Simulation summary

tetragonal CaCu9Cd2 [No. 127] / r2SCAN / theoretical density: 8.02 g cm⁻³ / energy above the convex hull of competing phases: 17 meV per atom / E_coh: 3.35 eV atom⁻¹ / N(E_F): 0.37 per eV per atom